First-principles data

With RPBE, we obtain for Ni₂FeMn (P4/mmm, no. 123) ((001)-plane biaxial strain: -3%) a net magnetic moment μ of 0.00 μB/atom.